Simulation summary

At the HSE06 hybrid DFT level, a (001)-oriented surface of Ta2Pt4Ni3 (C2/m) (22.6 Å film) shows a WF of 4.67 eV.

At the vdW-DF2 level, Sc3Zn9Al2 (C2/m) shows an average DOS within approximately ±0.4 eV of the Fermi level of 0.478 states/eV per atom.